{"formula": "barium tungsten sulfide (Ba2WS5)", "sg": "C2/m", "xc": "r2SCAN", "net spin moment [μB per atom]": 0.0}
{"formula": "yttrium silver palladium oxide (YAg3PdO4)", "sg": "Cmce", "xc": "HSE06", "net spin moment [μB per atom]": 0.0}
{"formula": "LiCa6NiGe2O12", "sg": "R32", "xc": "r2SCAN", "net spin moment [μB per atom]": 0.0}
{"formula": "Sc3TiO2N2", "sg": "P4/mmm", "xc": "r2SCAN", "net spin moment [μB per atom]": 0.0}